Simulation summary

the gas-phase dissociative ionization e⁻ + Mo(O)Me → MoO + CH3⁺ + 2 e⁻
functional: CCSD(T)//ωB97X-D3(BJ)
remark: not checked against measurements; some of this molecule's thresholds have a large triples correction
thermochemical threshold energy at 0 K: 12.67 eV

gas-phase EI fragmentation FeH2(CO) + e⁻ → [FeH(CO)]⁺ + H + 2e⁻
functional: B2GP-PLYP-D3(BJ)//ωB97X-D3(BJ)
remark: not checked against measurements; a ground state's spin is unsure
thermochemical threshold energy at 0 K: 9.44 eV

dissociative electron attachment to gas-phase HSCH2CH2SH forming SH⁻ and CH2CH2SH, parent molecule: 1,2-ethanedithiol
functional: r2SCAN-D4//ωB97X-D3(BJ)
remark: not checked against measurements
thermochemical threshold energy at 0 K: 0.67 eV

gas-phase dissociative electron attachment e⁻ + ZrCpF → ZrCp⁻ + F
functional: r2SCAN-D4//ωB97X-D3(BJ)
remark: not checked against measurements
thermochemical threshold energy at 0 K: 6.22 eV